DFT results

(100) YNbO4 surface (P2_1, no. 4), film thickness 10.4 Å by MACE-MPA-0 (machine-learned potential) -> γ_surf 0.85 J/m2
(001) GeSi2 surface (C2/m, no. 12), 3.8 Å film with H-terminated surfaces by DFT (PBE) -> nucleus-to-nucleus film thickness excluding hydrogen atoms 2.808 Å, smallest separation between two non-hydrogen atoms 2.358 Å
TiSiO4 (I4_1md, no. 109) by MACE-MPA-0 (machine-learned potential) -> lowest zone-centre optic mode frequency (negative when imaginary) 152.8 cm^-1
BiSbSeTe2, neutral vacant tellurium site (Vac_Te) (site 3 of 4) in a sheet, supercell of 20 atoms by HSE06@PBE (remark: doubtful) -> E_vac − E_CBM 4.30 eV
Mg3SbAsP4 (P-43m, no. 215) by WC -> ΔE_f -0.10 eV atom⁻¹
AuGaAl (I-4m2, no. 119), lithium-for-gallium substitution (Li_Ga), +4.5% (001) epitaxial strain, dopant fraction 1/8 by DFT (PBEsol) -> substitutional energy -0.15 eV
Sn2GeSe6 (P-3m1, no. 164), bismuth-for-tin substitution (Bi_Sn), 1/8 substitution by PET-OMat-S (machine-learned potential) (remark: doubtful: it includes the strain energy of another functional's geometry) -> substitutional energy 0.82 eV
nisbite (NiSb2) by AM05 -> DOS within ~0.4 eV of E_F 0.442 states/eV per atom
Pb3HfZrTiO9 (P3m1, no. 156) by WC -> directionally averaged hole effective mass (harmonic mean) 0.680 m0
W3S5Se (Cm), sheet, 1 layer by PBE+D3(BJ) (remark: doubtful) -> conduction-band effective mass 0.33 m0
ordered Sn0.5Si0.5C (P3m1, no. 156), neutral vacant carbon site (Vac_C) (next to 1 Si), supercell of 32 atoms by DFT (PBEsol) -> maximum atomic displacement in the host lattice 0.097 Å
ordered CsIn0.5Al0.5BrCl2 (I4/mmm, no. 139) by SevenNet-0+D3(BJ) (machine-learned potential) -> ΔE_f -1.72 eV atom⁻¹
WMoTe4 (Cm), sheet, 3 layers by vdW-DF2 (remark: doubtful) -> ionization potential 5.00 eV
(110) CrCo2Si surface (Fm-3m, no. 225), film thickness 3.9 Å by DFT (PBEsol) -> γ_surf 2.44 J/m2
2H-SiC (P63mc), Ga substituting for Si, 1 in 18 by PBE+D3 -> calculated maximum gap around the Fermi energy 2.286 eV, calculated HOMO-LUMO gap 0.000 eV [measured: undoped SiC (2H, P63mc): band gap 3.3 eV (indirect)]
ordered Sc2In0.5Ga0.5 (P-6m2, no. 187) by MACE-MPA-0 (machine-learned potential) -> average volume per atom 22.1 Å3/atom